Simulation summary

phenakite-type MoLi2O4; revPBE+D3; electronic permittivity: 2.86